DFT results

Task: estimate the SevenNet-0 (machine-learned potential) result for Sr2LaTaO6 (space group R-3).
Answer: formation energy from the elements -3.13 eV per atom

Q: What does HISS give for Cu2SiO3 (space group Cmc21)?
A: The calculated bandgap is 3.70 eV.

Task: estimate the r2SCAN meta-GGA result for AgAlSiO4 (space group I-4).
Answer: formation energy from the elements -2.50 eV per atom

Q: What does DFT-LDA give for Pd2B (space group Pnnm) (+2% uniaxial strain along [001])?
A: The N(E) within ~0.2 eV of EF is 0.282 states/eV per atom.

Q: What does r2SCAN meta-GGA give for Y2BiSbSe6 (space group Pm) (remark: doubtful)?
A: The static dielectric constant κ is 28.3.

Q: What does PET-MAD-S 1.6 (machine-learned potential) give for Pt5InAs (space group P4/mmm)?
A: The average volume per atom is 16.5 A^3/atom.

Task: estimate the r2SCAN meta-GGA result for K3NaSiCN4 (space group Cm).
Answer: average distance between K and its 5 nearest neighbours 2.862 Å and average distance between Na and its 5 nearest neighbours 2.777 Å

Task: estimate the r2SCAN meta-GGA result for CdZnS2 (space group P-4m2) (at 1 GPa).
Answer: lattice constant a 3.936 Å, c lattice constant 5.689 Å, calculated density 4.559 g cm⁻³, average distance from each atom to its closest neighbor 2.387 Å, shortest center-to-vertex distance in the S coordination polyhedron 2.343 Å and longest S–neighbour distance in the first coordination sphere 2.519 Å

Task: estimate the PBEsol+DMFT result for Co2FeAl (space group Fm-3m) (-3.6% uniaxial strain along [001], other dimensions held).
Answer: calculated bandgap 0.00 eV

Q: What does HSE06 hybrid DFT give for anticotunnite Li2O (+1% uniaxial strain along [010], other dimensions held)?
A: The calculated bandgap is 7.38 eV.
As measured, unstrained Li2O (Fm-3m) has a band gap of 8.0 eV (single crystal).

Task: estimate the r2SCAN meta-GGA result for AgZn2InSe4 (space group I-42m).
Answer: calculated density 5.501 g cm⁻³, average distance from each atom to its closest neighbor 2.508 Å, lattice constant a 5.864 Å, c lattice constant 11.75 Å and Zn-site bond length averaged over the 4 nearest neighbours 2.473 Å

Q: What does optB88-vdW give for VCrB (space group Ima2) (remark: doubtful: the cell and its end members may not have kept one structure)?
A: The enthalpy of mixing ΔH_mix from the I4/mcm end members Cr2B and V2B is -14.23 meV atom⁻¹.

Task: estimate the HSEsol+SOC result for Ti2WNi (space group Fm-3m).
Answer: average volume per atom 14.1 A^3/atom

Task: estimate the r2SCAN meta-GGA result for La2CuC (space group Immm).
Answer: average volume per atom 25.6 A^3/atom

Q: What does DFT (PBEsol) give for BaIn4Bi2 (space group C2/m) (remark: without LO-TO splitting)?
A: The ω_max(Γ) is 127 1/cm.

Task: estimate the DFT (PBEsol) result for Nb6C2ON3 (space group Cm) (-1.2% biaxial strain in the (001) plane) (remark: without LO-TO splitting).
Answer: ω_max(Γ) 744 1/cm

Task: estimate the MACE-MPA-0 (machine-learned potential) result for LuNbAl4 (space group F-43m) (remark: without LO-TO splitting).
Answer: ω_max(Γ) 448 1/cm

Q: What does rev-vdW-DF2 give for Au3N (space group Pm-3m) (remark: doubtful: the gap is so narrow that the bands may be crossed or inverted)?
A: The calculated direct band gap is 1.259 eV.

Q: What does HSE06 hybrid DFT give for Li2GeSe3 (space group Imm2)?
A: The min. optical phonon freq. at Γ (imag. as negative) is 53.12 1/cm.

Task: estimate the r2SCAN meta-GGA result for PtGe (space group P213) (remark: without LO-TO splitting).
Answer: ω_max(Γ) 184 1/cm

Q: What does HSE06 hybrid DFT give for CaIn2Bi (space group C2/m)?
A: The calculated bandgap is 0.00 eV.

Task: estimate the r2SCAN+D3(BJ) result for TiF (space group R-3m) (at 1.5 GPa).
Answer: N(E) within ~0.2 eV of EF 0.319 states/eV per atom and average band velocity magnitude at EF 1.618 10⁵ m/s

Task: estimate the PBE0 result for Na2Ba2BiSb (space group P-4m2).
Answer: elastic stiffness c33 40.10 GPa, elastic stiffness c44 7.75 GPa, ν_VRH 0.311, vL (polycrystal) 2.869 km s⁻¹, aggregate shear-wave velocity VS 1.504 km s⁻¹ and Debye temperature from elastic wave velocities 143.8 K

Task: estimate the BEEF-vdW result for YAu2 (space group I4/mmm).
Answer: average volume per atom 21.8 A^3/atom